First-principles data

Calculations on NbCoNiSi2 in I-4m2 with TM yield a volume per atom of 13 A^3/atom.
Calculations on AlSnTe3 in P-31m (+1% biaxial strain in the (0001) plane) with r2SCAN meta-GGA yield a calculated E_gap of 0.6 eV.